## ZrTiPdIn (P4mm, No. 99)
DFT-PBEsol results
DOS near EF (about ±0.4 eV): 1.016 states/eV per atom

## TiHf₂NbC₄ (R3m, No. 160), neutral carbon vacancy (V_C) (next to 6 Hf), periodic cell with 32 atoms
DFT (r2SCAN) results
DOS near EF (about ±0.4 eV): 0.228 states/eV per atom

## Au14CuGe (Amm2), neutral Au vacancy (site 3 of 7), 32-atom cell
DFT (r2SCAN) results
DOS near EF (about ±0.4 eV): 0.296 states/eV per atom

## Pt₅S₄Se₃Te₃ (P1, No. 1), arsenic at the sulfur position (As_S) (site 4 of 4), substituted fraction x = 1/8
v2-sregTM results
DOS near EF (about ±0.4 eV): 0.233 states/eV per atom

## CsUTiTe₅ (Pmma, No. 51)
DFT (LDA) results
DOS near EF (about ±0.4 eV): 1.058 states/eV per atom
spin polarization around the Fermi energy: 59.27 %
maximum site-projected spin moment: 1.590 Bohr magnetons

## YHg₃ (P6₃/mmc, No. 194)
hybrid DFT (HSE06) results
DOS near EF (about ±0.4 eV): 0.433 states/eV per atom

## Y₆Ge₃Se₂Te (C2/m, No. 12), neutral selenium vacancy (V_Se), periodic cell with 36 atoms
hybrid DFT (HSE06) results
DOS near EF (about ±0.4 eV): 0.186 states/eV per atom

## Pd₅Ge (C2/m, No. 12)
HISS results
DOS near EF (about ±0.4 eV): 0.326 states/eV per atom

## Hf₃ZrSe₃Te₅ (P3m1, No. 156), neutral hafnium self-interstitial (Hfᵢ), periodic cell with 48 atoms
DFT (r2SCAN) results
DOS near EF (about ±0.4 eV): 0.284 states/eV per atom

## SrCa₃Pd₄Cu₂Ge₆ (Cm, No. 8)
rev-vdW-DF2 results
DOS near EF (about ±0.4 eV): 0.547 states/eV per atom

## NpH₃ (P3̄m1, No. 164), neutral nitrogen interstitial defect (Nᵢ), periodic cell with 48 atoms
hybrid DFT (HSE06) results
DOS near EF (about ±0.4 eV): 0.191 states/eV per atom
spin polarization around the Fermi energy: 20.62 %
net spin magnetization integrated over the cell: 0.796 Bohr magnetons
maximum site-projected spin moment: 2.981 Bohr magnetons

## BaAg₂InSe₄ (I4̄2m, No. 121), neutral barium vacancy (V_Ba), periodic cell with 32 atoms
DFT (LDA) results
remark: doubtful: the average over energy may be far from the value at the Fermi level itself, and can even change the other way
DOS near EF (about ±0.4 eV): 0.427 states/eV per atom

## BaCaZn2Ge2 (P-3m1)
DFT (r2SCAN) results
DOS near EF (about ±0.4 eV): 0.200 states/eV per atom

## layered perovskite Sr₂RuO₄ (I4/mmm, No. 139), chlorine at the oxygen position (Cl_O) (next to 2 Ru), 25% Cl-doped
DFT-PBEsol results
DOS near EF (about ±0.4 eV): 0.599 states/eV per atom

## Mg₃HfPd₄ (P4/mmm, No. 123), neutral hafnium vacancy (V_Hf), periodic cell with 32 atoms
DFT (r2SCAN) results
DOS near EF (about ±0.4 eV): 0.426 states/eV per atom

## La₄Ni₃Pb₄ (R3, No. 146)
DFT (r2SCAN) results
DOS near EF (about ±0.4 eV): 0.680 states/eV per atom